{"formula": "SnBrF", "sg": "Pna21", "xc": "r²SCAN+rVV10", "enthalpy of formation [eV/atom]": -1.65}
{"formula": "chalcopyrite silver aluminum ditelluride", "xc": "DFT (r2SCAN)", "crystallographic density Dx [g/cm^3]": 5.27, "formation energy with respect to competing phases [meV/atom]": -49, "energy of cohesion [eV/atom]": 3.19}
{"formula": "Ga3AsS3", "sg": "Amm2", "xc": "r²SCAN, averaged at 300 K", "avg. mh* [m0]": 1.23}
{"formula": "CaSnO3", "sg": "Pnma", "xc": "DFT (r2SCAN)", "crystallographic density Dx [g/cm^3]": 5.55, "energy of cohesion [eV/atom]": 5.27, "experiment": "density 5.572 g/cm³ (perovskite type, X-ray cell volume)"}
{"formula": "Sr3Mg5BeN6", "sg": "Cmc21", "xc": "r²SCAN+rVV10", "theoretical bandgap energy [eV]": 2.14}
{"formula": "YBeCl", "sg": "P-3m1", "xc": "r²SCAN+rVV10", "crystallographic density Dx [g/cm^3]": 3.46, "formation energy with respect to competing phases [meV/atom]": 50, "energy of cohesion [eV/atom]": 4.45, "total density of states (TDOS) at EF [per eV per atom]": 0.57}
{"formula": "Dy3AgGeS7", "sg": "P63", "xc": "r²SCAN, of the electrons alone, at long wavelengths", "n": 2.672, "birefringence Δn": 0.005}
{"formula": "Sc2PtAu", "sg": "P4/mmm", "xc": "r²SCAN, for the best-conducting or the mean polarisation", "remark": "above a zero of ε1 at 2.40 eV that is too damped to count", "lowest plasmon energy ħω_p (highest-conductivity or averaged polarization) [eV]": 12.43}
{"formula": "ScCN2F", "sg": "Pmmm", "xc": "DD-r²SCANH", "DD-r²SCANH Eg(min. direct) − Eg(fundamental) [eV]": 0.00}
{"formula": "Zn2Ca", "sg": "P63/mmc", "xc": "DFT (r2SCAN)", "cell volume per atom [Å³ per atom]": 19.5}
{"formula": "ArZrCl3", "sg": "P63/mmc", "xc": "r²SCAN+rVV10", "smallest eigenvalue of the plasma frequency tensor [eV]": 0.15, "integrated solar absorptance A_sol of an optically flat surface [%]": 72, "LSPR quality factor −ε′/ε″ (λ = 633 nm)": 0.00, "R(633 nm) [%]": 33}
{"formula": "PaLiN2", "sg": "R-3m", "xc": "optB86b-vdW", "enthalpy of formation [eV/atom]": -1.51}
{"formula": "chalcopyrite zinc tin diphosphide", "sg": "I-42d", "xc": "r²SCAN+rVV10, averaged at 300 K", "avg. mh* [m0]": 0.40}
{"formula": "GaGeSbO6", "sg": "P312", "xc": "hybrid DFT (HSE06)", "net magnetic moment μ [μ_B/atom]": 0.00}
{"formula": "BeLiP", "sg": "P4/nmm", "xc": "r²SCAN, on the structure from HSE06, of the electrons alone, at long wavelengths", "r2SCAN refractive index": 2.741, "Δn (r2SCAN)": 0.302}
{"formula": "SnAuNa", "sg": "Pnma", "xc": "DFT (PBEsol)", "average linear CTE at room temperature from full quasi-harmonic PBEsol calculations [10⁻⁶/K]": 22.3, "degree of compensation of positive thermal expansion by NTE modes at room temperature, calculated with PBEsol [%]": 0.0, "PBEsol-calculated average linear TEC mismatch with a 21 × 10⁻⁶ K⁻¹ target at room temperature [10⁻⁶/K]": 1.1}
{"formula": "cubic caesium silver bismuth bromide", "xc": "r²SCAN+rVV10", "enthalpy of formation [eV/atom]": -1.30}
{"formula": "Ru2ULa4", "sg": "C2/c", "xc": "DFT (r2SCAN)", "theoretical bandgap energy [eV]": 0.00}
{"formula": "WNaO3F", "sg": "P21", "xc": "r²SCAN+rVV10", "enthalpy of formation [eV/atom]": -2.56}
{"formula": "CdBaAsI", "sg": "P-3m1", "case": "temperature: 300, bands: hse06, carriers: electrons, doping: 19", "xc": "phonons at Γ and the response to a field (r²SCAN+rVV10)", "εs (AMSET input)": 11.1, "effective POP energy [meV]": 20}
{"formula": "ThPtPb", "sg": "F-43m", "xc": "DFT (r2SCAN)", "theoretical bandgap energy [eV]": 0.00}
{"formula": "tungstic oxide", "sg": "P6mm", "xc": "r²SCAN, at 0 K, by one route", "Psp [μC cm⁻²]": 57.0}
{"formula": "Na3Nb2O14P3", "sg": "Cc", "xc": "DFT (r2SCAN)", "enthalpy of formation [eV/atom]": -2.58}
{"formula": "Nb3GeC", "sg": "Cmcm", "case": "wavelength: 633, thickness: 10", "xc": "PBEsol, from the optical spectrum", "conduction-electron plasma energy [eV]": 3.55}